{"compound": "SiCl4", "space_group": "I-43m", "system": "at 1 GPa", "method": "r²SCAN+D4", "harmonic mean of the directional hole effective masses [m₀]": 1.714}
{"compound": "orthorhombic tellurium trioxide", "space_group": "Ama2", "method": "HSE06+D3", "electron band mass [m₀]": 0.53}
{"compound": "marcasite rhodium pernitride", "method": "DFT-PBEsol", "cell volume per atom [Å³ per atom]": 9.0}
{"compound": "orthorhombic lithium aluminum selenide", "space_group": "Fdd2", "method": "DFT-HSE06", "median optical transition energy [eV]": 7.327}
{"compound": "cubic Tl2SnF6", "space_group": "Fm-3m", "method": "DFT-PBEsol", "remark": "without LO-TO splitting", "top zone-centre optical mode [cm⁻¹]": 539}
{"compound": "rhombohedral CaHfCl6", "space_group": "R-3", "method": "DFT-r2SCAN", "theoretical direct band gap [eV]": 4.632}
{"compound": "Ru2PtPdNi4", "space_group": "Pmm2", "method": "mBEEF", "theoretical electronic band gap [eV]": 0.00}
{"compound": "Hf4Ru3Co", "space_group": "Pmmm", "system": "+0.5% biaxial strain in the (001) plane", "method": "DFT-PBEsol", "DOS within ~0.2 eV of EF [states/eV per atom]": 0.537, "spin polarization around the Fermi energy [%]": 23.59, "maximum site-projected spin moment [μB]": 0.549, "elastic strain energy [meV atom⁻¹]": 0.770, "avg. in-plane stress (+ = tension) [GPa]": 1.614}
{"compound": "chalcopyrite cadmium tin arsenide", "method": "WC", "cell volume per atom [Å³ per atom]": 27.9}
{"compound": "tetragonal Ni6CuAgGa4", "space_group": "I4/mmm", "method": "DFT-r2SCAN", "DOS within ~0.4 eV of EF [states/eV per atom]": 0.478}
{"compound": "rhombohedral NiB4", "space_group": "R-3m", "method": "DFT-r2SCAN", "E_form [eV atom⁻¹]": -0.03}
{"compound": "hexagonal Mg2ZnAl", "space_group": "P63/mmc", "method": "DFT (LDA)", "remark": "doubtful", "DOS within ~0.2 eV of EF [states/eV per atom]": 0.326}